{"compound": "AlN(0001) with 0.75 F per top-layer Al atom", "system": "Al atom (bonded to 3 C, and to F of the surface) of intact adsorbed AlMe3, at a coverage of 1.00/nm²", "method": "r2SCAN ΔSCF on r2SCAN+rVV10 geometries", "remark": "its lab check passed, but had no case like this; the slab has an unscreened polarization field; the slab's own field lowers the top's lines by roughly 0.55 eV against the substrate's; a bond of the surface opens", "binding energy offset of the aluminum 2p3/2 photoemission peak from the substrate's own peak [eV]": 0.76, "ΔBE_initial(Al 2p3/2) vs. substrate peak [eV]": 0.20}